Calculated properties

Compound & Theory & Remark & Valence offset (film less substrate) [eV] & Conduction offset (film less substrate) [eV] \\
\hline
TbN(100) (Fm3̄m) deposited on SrTiO₃(100) (Pm3̄m) & r²SCAN+rVV10 with HSE06 band edges & 4f levels left out & 1.87 & -0.740 \\
F-43m AlP(110) on F-43m GaN(110) & r²SCAN+rVV10 with HSE06 band edges & - & 0.685 & -0.0532 \\
Ba₃V₂O₈(011̄2) (R3̄m) deposited on SnO₂(100) (P4₂/mnm) & r²SCAN+rVV10 with HSE06 band edges & - & 0.940 & 3.43 \\
GaAs(110) (F4̄3m) deposited on Ge₂ON₂(110) (Cmc2₁) & r²SCAN+rVV10 with HSE06 band edges & - & 2.79 & -0.358 \\
Sb₂Te₂Se(0001) (R3̄m) deposited on ZrO₂(111) (Fm3̄m) & r²SCAN+rVV10 with HSE06 band edges & - & 3.19 & -1.60 \\
GaSb(110) (F4̄3m) deposited on MgH₂(100) (P4₂/mnm) & r²SCAN+rVV10 with HSE06 band edges & - & 3.16 & -1.11 \\
Fm-3m SrSe(100) on Pm-3m SrZrO3(100) & r²SCAN+rVV10 with HSE06 band edges & - & 1.49 & -0.419 \\
RbHoS₂(101̄4) (R3̄m) deposited on BaCu₂S₂(001) (Pnma) & r²SCAN+rVV10 with HSE06 band edges & 4f levels left out & -1.51 & -0.386 \\
ZnGa₂Se₄(001) (I4̄) deposited on Rb₂PaF₇(111̄) (C2/c) & r²SCAN+rVV10 with HSE06 band edges & - & 4.85 & 1.36 \\
Fm-3m Xe(100) on Pnma BaCeO3(010) & r²SCAN+rVV10 with HSE06 band edges & - & -2.75 & 0.323 \\
F-43m ZnTe(100) on Pbam PbZrO3(001) & r²SCAN+rVV10 with HSE06 band edges & - & 1.56 & 0.0576 \\
TlAlF₄(001) (P4/mmm) deposited on RbAlF₄(001) (P4/mbm) & r²SCAN+rVV10 with HSE06 band edges & - & 2.12 & -2.27 \\
LiAlGe(110) (F4̄3m) deposited on LaAlO₃(110) (Pm3̄m) & r²SCAN+rVV10 with HSE06 band edges & - & 3.93 & -0.610 \\
Pm-3m CsPbCl3(110) on I-42d CuInS2(110) & r²SCAN+rVV10 with HSE06 band edges & - & -0.435 & -0.0714 \\
AgGaS₂(101) (I4̄2d) deposited on CaZrO₃(010) (Pnma) & r²SCAN+rVV10 with HSE06 band edges & - & 1.18 & -2.18 \\
GaN(112̄0) (P6₃mc) deposited on NdNbO₄(010) (C2/c) & r²SCAN+rVV10 with HSE06 band edges & 4f levels left out & 1.72 & -0.264 \\
Ga₇Te₁₀(011̄2) (R32) deposited on Ca₂Al₂O₅(010) (Ima2) & r²SCAN+rVV10 with HSE06 band edges & - & 2.53 & -1.27 \\
Cu₂CdSnTe₄(101) (I4̄2m) deposited on ZnO(112̄0) (P6₃mc) & r²SCAN+rVV10 with HSE06 band edges & - & 1.47 & -0.543 \\
R-3m AgScO2(01-12) on Fm-3m CaF2(111), fit 3 & r²SCAN+rVV10 with HSE06 band edges & - & 4.02 & -1.95 \\
RbAu(110) (Pm3̄m) deposited on SiO₂(011̄1) (P3₂21) & r²SCAN+rVV10 with HSE06 band edges & - & 5.54 & -2.15 \\
GaN(110) (F4̄3m) deposited on Ag₂MoO₄(110) (Fd3̄m) & r²SCAN+rVV10 with HSE06 band edges & - & -0.140 & -0.631 \\
SrN₆(011) (Fddd) deposited on LiAlSi(110) (F4̄3m) & r²SCAN+rVV10 with HSE06 band edges & - & -3.63 & 0.819 \\
SrCN₂(011̄2) (R3̄m) deposited on ScAl₃N₄(010) (Cm) [wurtzite (11-20)] & r²SCAN+rVV10 with HSE06 band edges & - & -0.0587 & -0.690 \\
BaZrO₃(100) (Pm3̄m) deposited on AlSb(110) (F4̄3m) & r²SCAN+rVV10 with HSE06 band edges & - & -3.50 & -0.370 \\
P63/mmc MoTe2(0001) on P42/mnm MgH2(100) & r²SCAN+rVV10 with HSE06 band edges & - & 1.86 & -1.81 \\
GaSb(110) (F4̄3m) deposited on SrZrO₃(110) (Pm3̄m) & r²SCAN+rVV10 with HSE06 band edges & - & 3.91 & -0.329 \\
ScAlO₃(100) (Pnma) deposited on RuSi(100) (P2₁3) & r²SCAN+rVV10 with HSE06 band edges & - & -3.63 & 2.21 \\
CsF(100) (Fm3̄m) deposited on Ba₂SnO₄(001) (I4/mmm) & r²SCAN+rVV10 with HSE06 band edges & - & -2.79 & 0.132 \\
P-3m1 HfS2(0001) on P-3m1 La2O2S(0001) & r²SCAN+rVV10 with HSE06 band edges & - & -0.704 & -2.94 \\
La₂O₃(0001) (P3̄m1) deposited on Li₂Te(111) (Fm3̄m) & r²SCAN+rVV10 with HSE06 band edges & - & -1.82 & 0.537 \\
LaAlO₃(110) (Pm3̄m) deposited on Ca₂Al₂O₅(010) (Ima2) & r²SCAN+rVV10 with HSE06 band edges & - & -0.604 & -1.02 \\
AlN(101̄0) (P6₃mc) deposited on AlGaN₂(010) (Pmc2₁) [wurtzite (10-10)] & r²SCAN+rVV10 with HSE06 band edges & - & -0.450 & 0.805 \\